Simulation summary

## lanthanum lutetium tungsten oxide (LaLuW<sub>3</sub>O<sub>12</sub>) (space group Cc)
B1WC results
remark: doubtful: it includes the strain energy of another functional's geometry
ΔE<sub>mix</sub> vs. C2/c La<sub>2</sub>W<sub>3</sub>O<sub>12</sub> and C2/c Lu<sub>2</sub>W<sub>3</sub>O<sub>12</sub>: 9.554 meV per atom